## TiSi2 (space group Cmcm), dissolved Sb, rich limits set by the pure elements or spontaneous vacancies, ignoring other compounds
DFT (r2SCAN) results
remark: not checked against measurements
activation energy for interstitial diffusion at equilibrium under Ti-rich conditions, referenced to the most stable site: 7.74 eV
activation energy for interstitial diffusion at equilibrium under Si-rich conditions, referenced to the most stable site: 7.03 eV

## IrO2 (space group P42/mnm), dissolved Ag, rich limits set by the pure elements or spontaneous vacancies, ignoring other compounds
PBEsol on r²SCAN geometries results
remark: not checked against measurements; this route is in doubt
activation energy for interstitial diffusion at equilibrium under Ir-rich conditions, referenced to the most stable site: 3.21 eV
activation energy for interstitial diffusion at equilibrium under O-rich conditions, referenced to the most stable site: 5.86 eV